First-principles data

Compound & System & Functional & Remark & E$_B$(Ti 2p3/2) (E$_F$ = 0, calibrated to one experimental line) [eV] \\
\hline
clean (100)-oriented TiN surface & surface Ti atom (bonded to 5 N, and to O and Mo of the adsorbate; 0.1 Å above the adsorbate-free surface's top heavy atom) beside the adsorbed product of the step MoO2Cl2 → MoO2Cl* + Cl*, coverage 0.86 per nm² & r2SCAN ΔSCF on r2SCAN+rVV10 geometries & its lab check passed, but had no case like this; its calibration, in a metal, may not carry over; the product may have lower forms & 454.84 \\
pristine C54 TiSi$_2$(001) & surface Ti atom (bonded to 7 Si, and to N of the adsorbate; level with the adsorbate-free surface's top heavy atom) beside intact adsorbed N2O, coverage 0.64 per nm² & RPBE ΔSCF on r2SCAN+rVV10 geometries & its lab check passed, but had no case like this; the thin slab distorts; the surface is metastable, as it has a lower form; its calibration, in a metal, may not carry over; at best metastable, as a reacted form is lower & 453.90 \\